monoclinic Hg₂Zn₂MgTe₅ in Cm; PBE0; calculated smallest direct gap 1.879 eV